Simulation summary

formula	space group	method	volume per atom [Å3/atom]
AgSc₃Lu₂Se₈	R3m, rhombohedral	PBEsol	25.5